Calculated properties

A Ga atom (bonded to 4 O; to 5 O without the defect; 2.58 Å from the defect) at an O vacancy (charge 0; the missing O was bonded to 1 In and 2 Ga; nearest metals Ga at 1.2 Å, In at 2.2 Å, Ga at 2.6 Å, Ga at 2.8 Å and Ga at 3.5 Å) in amorphous In-Ga oxide (In:Ga = 1:2) was studied in r2SCAN (remark: not checked against measurements; a learned potential made the glass; with the core hole its sign may differ), where its initial-state Ga 1s binding energy relative to the average for gallium in the defect-free film equals 0.25 eV and its initial-state Ga 1s core-level binding energy shift relative to the same atom in the defect-free structure equals 0.39 eV.
A Ga atom (bonded to 4 O; 3.41 Å from the defect) at interstitial H (charge -1; as H on metal; nearest metals Ga at 1.5 Å, Ga at 3.3 Å, Zn at 3.3 Å, Ga at 3.3 Å and Ga at 3.4 Å) in amorphous ternary oxide containing gallium and zinc in a mole ratio of 2 to 1 was studied in r2SCAN (remark: not checked against measurements; a learned potential made the glass; usually not the lowest form at this charge; includes a lasting rearrangement of the glass; without the cell's charged background, about 0.2 eV higher per unit of positive charge; with the core hole its sign may differ), where its initial-state Ga 1s binding energy relative to the average for gallium in the defect-free film equals -0.07 eV and its initial-state Ga 1s core-level binding energy shift relative to the same atom in the defect-free structure equals 0.26 eV.
A Ga atom (bonded to 5 O; 3.67 Å from the defect) at interstitial H (charge -1; as H on metal; nearest metals Ga at 1.6 Å, Ga at 2.1 Å, Ga at 2.5 Å, Ga at 3.0 Å and Ga at 3.7 Å) in amorphous ternary oxide containing gallium and zinc in a mole ratio of 5 to 1 was studied in r2SCAN (remark: not checked against measurements; a learned potential made the glass; usually not the lowest form at this charge; includes a lasting rearrangement of the glass; without the cell's charged background, about 0.2 eV higher per unit of positive charge; with the core hole its sign may differ), where its initial-state Ga 1s binding energy relative to the average for gallium in the defect-free film equals 0.37 eV and its initial-state Ga 1s core-level binding energy shift relative to the same atom in the defect-free structure equals 0.06 eV.
Within r2SCAN, a Ga atom (bonded to 5 O; 3.60 Å from the defect) at an O vacancy holding one H (charge -1; as H on metal; the missing O was bonded to 3 Ga; nearest metals Ga at 1.6 Å, Ga at 1.8 Å, Ga at 2.5 Å, Ga at 3.4 Å and Ga at 3.6 Å) in amorphous ternary oxide containing indium and gallium in a mole ratio of 1 to 5 (remark: not checked against measurements; a learned potential made the glass; metals trap two of the electrons, and in HSE06 such forms are almost never as stable as charge +1; without the cell's charged background, about 0.2 eV higher per unit of positive charge; with the core hole its sign may differ) is found to have an initial-state Ga 1s binding energy relative to the average for gallium in the defect-free film of 0.03 eV and an initial-state Ga 1s core-level binding energy shift relative to the same atom in the defect-free structure of -0.21 eV.